First-principles data

## TiPd3In [C2/c, No. 15]
DFT-r2SCAN results
field gradient Vzz (Ti): 0.88 ×10²¹ V/m²
field gradient's asymmetry (Ti): 0.86
quadrupole coupling size (Ti): 5.25 MHz
highest NQR line (Ti): 1.04 MHz
field gradient Vzz (In): 2.24 ×10²¹ V/m²
field gradient's asymmetry (In): 0.73

## SrSnN2 [I-42d]
DFT-r2SCAN results
mean Bader basin volume (Sr): 17.9 Å³
mean Bader basin volume (Sn): 14.8 Å³
mean Bader basin volume (N): 17.6 Å³

## ZnO [F-43m]
r2SCAN shifted to the HSE06 gap results
refractive index at long wavelengths: 1.96
electronic permittivity: 3.85
refractive index at 589 nm: 2.10
onset of direct absorption at 1 per μm: 2.41 eV
theoretical onset above band gap: 0.00 eV
onset of direct absorption at 10 per μm: 3.03 eV
experiment: ZnO (wurtzite, P63mc): refractive index = 2.029 (300 K, one of two principal indices), electronic permittivity = 3.75

## Zr3Bi2 [Pnma, No. 62]
r2SCAN+rVV10 results
states at Fermi level with spin-orbit coupling: 0.55 per eV per atom

## CaBi(BF4)F6 [P2_1/c, No. 14]
DFT-r2SCAN results
electron density of states mass: 1.7 m_e
effective density of conduction states at 300 K: 5.4e+19 per cm³
distance to the next conduction band: 0.22 eV
hole mass: 28 m_e
hole density of states mass: 15 m_e
effective density of valence states at 300 K: 1.4e+21 per cm³

## La4CTe [C2/c, No. 15]
DFT-r2SCAN results
states at the Fermi level: 0.71 per eV per atom

## ScZrF6 [Fm-3m, No. 225]
DFT-r2SCAN results
field gradient Vzz (Sc): 0.00 ×10²¹ V/m²
field gradient Vzz (Zr): 0.00 ×10²¹ V/m²
field gradient Vzz (F): 5.39 ×10²¹ V/m²
field gradient's asymmetry (F): 0.00

## MnPtO4 [I41md]
r2SCAN+U results
density: 8.63 g/cm³

## Y3Co2Ge4 [C2/m, No. 12]
DFT-r2SCAN results
electrons per atom (filled shells, Y 4d): 2.0
band centre from the Fermi level (filled shells, Y 4d): -2.37 eV
electrons per atom (filled shells, Co 3d): 7.9
band centre from the Fermi level (filled shells, Co 3d): -1.64 eV
electrons per atom (filled shells, Ge 4s): 1.3
band centre from the Fermi level (filled shells, Ge 4s): -8.92 eV

## Zr5AgIn4 [P4/mmm, No. 123]
DFT-r2SCAN results
states at the Fermi level: 0.57 per eV per atom

## Fe2SiO4 [R-3, No. 148]
DFT-HSE06 results
theoretical least direct gap: 3.21 eV

## Ca2NiOsO6 [P21/c]
r2SCAN+U results
plasma frequency: 0.52 eV
rms Fermi velocity: 0.75 ×10⁵ m/s
resistivity times mean free path: 150 ×10⁻¹⁶ Ω m²
lowest plasma frequency: 0.40 eV
highest plasma frequency: 0.60 eV
resistivity times mean free path along best axis: 118 ×10⁻¹⁶ Ω m²